Formula, Space group, System, Functional, Remark, Result
TaFe4Au, F-43m, "neutral gold vacancy, vs. pure elements, 24 atoms/cell", PET-OMat-S (machine-learned potential), -, defect formation energy 2.47 eV
Co2BiO6, P-31m, -, DFT-PBEsol, -, enthalpy of formation -1.06 eV atom⁻¹
Cs4RhO4, I4/m, "(100) facet, 17.2 Å thick film", DFT-HSE06, not the ground state, total magnetic moment per atom 0.33 μ_B/atom
ZnMoF6, C2/m, "2D form, 1L", DFT-HSE06, -, total magnetic moment per atom 0.25 μ_B/atom
Au5CuBi4, I4, "(110) surface, 12.1 Å film", DFT-PBEsol, -, mean distance to the closest neighbouring atom 2.691 Å; slab thickness between the outermost nuclei 10.67 Å; minimum atomic pair distance r_min 2.531 Å
W4Mo2C3, Cm, "(010) facet, 18.0 Å thick film", DFT-r2SCAN, -, vacuum work function 4.55 eV
La3FeC3, Cmcm, -, PET-OMat-S (machine-learned potential), -, shear modulus (VRH average) 31.70 GPa; VRH Young's modulus 84.10 GPa; νH 0.327; longitudinal sound speed in the polycrystalline material 4.344 km s⁻¹; vt (polycrystal) 2.205 km s⁻¹; Debye temperature from elastic constants 278.2 K
LaRuGe, P4/nmm, -, DFT-PBEsol, -, "near-Fermi-level density of states (DOS, window half-width ≈ 0.4 eV) 0.711 states/eV per atom"
Sc5Fe2Cu, Fmmm, "neutral scandium vacancy (5-fold site), vs. pure elements, 32 atoms/cell", DFT-r2SCAN, "doubtful: the cells may be in different spin or electronic states, so their differences needn't come from the stated change", defect formation energy -0.61 eV
Fe5Ir, P4/mmm, -, SevenNet-l3i5 (machine-learned potential), doubtful: it relaxed to a cell whose proportions differ from the given one's by over 8%, mean atomic volume 12.1 Å^3/atom
Ag2ZnSiSe2Te2, Fmm2, -, DFT-PBEsol, -, enthalpy of formation -0.19 eV atom⁻¹
Pd3Ni3GeSi2, P31m, "gallium substitutional on silicon, substitution level 1/6", vdW-DF, -, "near-Fermi-level density of states (DOS, window half-width ≈ 0.4 eV) 0.318 states/eV per atom"